- In-Ga-Zn oxide (amorphous, 1:3:6 metal atomic ratio), H on metal at an O vacancy holding two H (charge +2): HSE06 on r2SCAN geometries (remark: such values missed their lab check, which had only other elements; a learned potential made the glass; some sites aren't minima in HSE06; some sites include a lasting rearrangement of the glass) average absolute value of C_Q(²H) across 8 sites 0.064 MHz, ²H C_Q magnitude (min. of 8 sites) 0.034 MHz, ²H nuclear quadrupole coupling constant C_Q (absolute value, maximum over 8 sites) 0.080 MHz, site-to-site variation in the absolute ²H quadrupole coupling constant C_Q (1σ, 8 sites) 0.017 MHz
- amorphous In-Ga-Zn oxide (In:Ga:Zn = 2:1:2), H on metal at an O vacancy holding one H (charge -1; with two electrons trapped on metals): LAK on r2SCAN geometries (remark: such values missed their lab check, which had only other elements; a learned potential made the glass; most sites may ionize in a larger cell; some sites aren't minima in HSE06; some sites include a lasting rearrangement of the glass; most sites are probably less stable than at charge +1) average absolute quadrupolar coupling constant C_Q of H-2, 5 sites bonded to 2 In and 1 Zn 0.048 MHz, size of the quadrupole coupling C_Q of ²H, mean over the 3 sites where it's bonded to 2 Zn 0.064 MHz
- a-InGaZnO4 at a low density of 5.53 g/cm³, hydroxyl's H at interstitial H (charge +1): HSE06 on r2SCAN geometries (remark: such values missed their lab check, which had only other elements; a learned potential made the glass; some sites aren't minima in HSE06; some sites include a lasting rearrangement of the glass) average absolute value of C_Q(²H) across 37 sites 0.254 MHz, ²H C_Q magnitude (min. of 37 sites) 0.125 MHz, ²H nuclear quadrupole coupling constant C_Q (absolute value, maximum over 37 sites) 0.310 MHz, site-to-site variation in the absolute ²H quadrupole coupling constant C_Q (1σ, 37 sites) 0.047 MHz, average absolute value of C_Q(²H) across the 7 O–H sites whose O has 1 Ga and 2 Zn bonded neighbors 0.260 MHz, site-averaged ²H quadrupolar coupling magnitude abs(C_Q) over 6 sites with the host O bonded to 2 In 0.271 MHz
- amorphous In-Ga oxide (In:Ga = 1:2), H on metal at interstitial H (charge -1): r²SCAN (remark: such values missed their lab check, which had only other elements; a learned potential made the glass; some sites include a lasting rearrangement of the glass; most sites probably have a lower form) size of the quadrupole coupling C_Q of ²H, mean over the 6 sites where it's bonded to 2 In 0.060 MHz, average absolute quadrupolar coupling constant C_Q of H-2, 3 sites bonded to 2 In and 1 Ga 0.042 MHz, average absolute quadrupolar coupling constant C_Q of H-2, 10 sites bonded to 1 In and 1 Ga 0.059 MHz